| crystal | space group | system | theory | remark | energy of formation [eV] |
|---|---|---|---|---|---|
| ordered AlSe₀.₂₅S₀.₇₅ | P3m1 | neutral V_Al defect (site 3 of 4), 32-atom cell, from the pure elements | r²SCAN+D3(BJ) | doubtful: it includes the strain energy of another functional's geometry | 3.36 |
| GeSb₂SeTe₃ | R3m | neutral V_Sb defect (next to 6 Te), under -1.5% of biaxial strain in the (0001) plane (on the ordered crystal's own axes), 28-atom cell, from the pure elements | LDA | doubtful: it includes the strain energy of another functional's geometry | 1.36 |
| schafarzikite-type zinc antimonite | - | neutral V_O defect (next to 2 Sb and 1 Zn), 28-atom cell, from the pure elements | SCAN | doubtful: it includes the strain energy of another functional's geometry | 3.81 |
| Si₂CGe | R3m | neutral V_Ge defect, 28-atom cell, from the pure elements | AM05 | doubtful: it includes the strain energy of another functional's geometry | -2.09 |
| Hf₄Al₂CN | P-3m1 | neutral V_Hf defect (next to 3 C), 32-atom cell, from the pure elements | SevenNet-l3i5 (machine-learned potential) | - | 4.59 |
| TaSSe | P63mc | neutral S vacancy, 24-atom cell, from the pure elements | LDA | doubtful: it includes the strain energy of another functional's geometry | 3.10 |
| quicksilver | P6/mmm | neutral V_Hg defect (14-fold site), 27-atom cell, from the pure elements | MACE-MPA-0 (machine-learned potential) | - | 0.06 |
| Ti₄CN₃ | P4/mmm | neutral V_C defect, 32-atom cell, from the pure elements | MACE-MPA-0 (machine-learned potential) | - | 1.12 |
| Mo₃B₂ | P4/mbm | neutral V_Mo defect (6-fold site), 30-atom cell, Mo-rich | r2SCAN | doubtful: it includes the strain energy of another functional's geometry | 2.67 |
| ordered Sc₀.₇₅In₀.₂₅N | Pm-3m | neutral V_N defect (next to 6 Sc), 32-atom cell, from the pure elements | PET-OMat-S (machine-learned potential) | - | 3.91 |
| Sr₂GaAl₂Ge | Pmm2 | neutral V_Ge defect, 24-atom cell, from the pure elements | optB88-vdW | doubtful: it includes the strain energy of another functional's geometry | 2.43 |
| CsKCl2 | P21/m | neutral Cs-on-K antisite, 32-atom cell, from the pure elements | LAK | doubtful: it includes the strain energy of another functional's geometry | 0.47 |
| Co₃NiSi₈ | Cmmm | neutral Si_Co defect (site 2 of 2), 24-atom cell, from the pure elements | PBEsol | - | 3.03 |
| SnGeSiN₄ | Pm | neutral V_Ge defect (site 1 of 2), 28-atom cell, from the pure elements | LDA | doubtful: it includes the strain energy of another functional's geometry | 9.27 |
| Hf3Ti2Se6Te4 | P3m1 | neutral Hf vacancy (site 3 of 3), 45-atom cell, from the pure elements | LDA | doubtful: it includes the strain energy of another functional's geometry | 4.54 |
| löllingite-type ruthenium diarsenide | - | neutral Nᵢ defect, 24-atom cell, Ru-rich | rSCAN | doubtful: it includes the strain energy of another functional's geometry | 3.08 |
| ordered Mg₀.₅Zn₀.₅O | P3m1 | neutral V_Zn defect, under -1% of biaxial strain in the (0001) plane, 36-atom cell, from the pure elements | WC | doubtful: it includes the strain energy of another functional's geometry | 6.19 |
| nickel diantimonide | Pnnm | neutral V_Ni defect, 24-atom cell, Ni-rich | r2SCAN | - | 1.82 |
| InGa₂As₃ | P1 | neutral V_Ga defect (site 2 of 4), 24-atom cell, from the pure elements | LDA | doubtful | 3.04 |
| ordered Si₀.₅Ge₀.₅O₂ | Cmmm | neutral V_O defect (next to 2 Ge and 1 Si), 24-atom cell, from the pure elements | LDA | doubtful: it includes the strain energy of another functional's geometry | 5.35 |
| ordered W₀.₅Mo₀.₅S₁.₇₅Te₀.₂₅ | P3m1 | neutral V_Mo defect (site 1 of 2), 36-atom cell, from the pure elements | PET-OMat-S+D3(BJ) (machine-learned potential) | - | 6.30 |
| CSi₂ | P3m1 | neutral V_C defect (site 1 of 2), 24-atom cell, C-rich | MACE-MPA-0 (machine-learned potential) | doubtful: the cells may differ in a second way, such as a distortion that only some of them made, so their differences needn't come from the stated change | 1.35 |
| TaMoSe₄ | P-6m2 | neutral Se_Mo defect, 24-atom cell, from the pure elements | r2SCAN | doubtful: it includes the strain energy of another functional's geometry | 5.11 |
| ordered YSc₀.₅In₀.₅N₂ | R3m | neutral Inᵢ defect, 32-atom cell, from the pure elements | LDA | doubtful: it includes the strain energy of another functional's geometry | 7.79 |
| ordered Sn₀.₅Ge₀.₂₅Si₀.₂₅ | P3m1 | neutral Oᵢ defect, 32-atom cell, from the pure elements | r2SCAN | - | -2.31 |
| ordered Si₀.₅Ge₀.₂₅Sn₀.₂₅ | P-4m2 | neutral Ge_Si defect, 32-atom cell, from the pure elements | r2SCAN | doubtful: it includes the strain energy of another functional's geometry | -0.14 |
| SrAg₂ | Imma | neutral V_Sr defect, 24-atom cell, Sr-rich | PBEsol | - | 2.53 |
| B-Ta2O5 | C2/c | neutral O vacancy (site 3 of 3), 28-atom cell, Ta-rich | r2SCAN | - | 2.41 |
| CeAgZnAs₂ | P3m1 | neutral Ag_As defect (4-fold site), 30-atom cell, from the pure elements | PBE | - | 2.47 |
| Al₄BAs₅ | R3m | neutral As_Al defect (site 2 of 4), 40-atom cell, from the pure elements | PBE | doubtful | 2.01 |
| Ti₈C₅ | R-3m | neutral Tiᵢ defect, 26-atom cell, C-rich | PET-OMat-S (machine-learned potential) | - | 6.10 |
| Mg₁₄ZnAl | Amm2 | neutral V_Mg defect (site 5 of 7), 32-atom cell, from the pure elements | PBE | doubtful | 0.80 |